{"formula": "Ru3CoNiAl5", "sg": "P4mm", "case": "(110) surface, 4.2 Å film", "xc": "r2SCAN meta-GGA", "remark": "doubtful", "work function Φ [eV]": 4.72}
{"formula": "TiTa2NbMo4", "sg": "R-3m", "case": "(11-20) surface, 9.0 Å film", "xc": "r2SCAN+SOC", "work function Φ [eV]": 4.60}
{"formula": "Ba2PtAs2", "sg": "C2/m", "case": "(010) surface, 8.5 Å film", "xc": "GGA-PBEsol", "work function Φ [eV]": 2.98}
{"formula": "Ag5Al3", "case": "(100) film, film thickness ca. 9 Å, Miller indices {103} in the underlying tetragonal lattice, Pd substitution at the outermost Ag positions", "xc": "r2SCAN meta-GGA", "work function Φ [eV]": 4.52}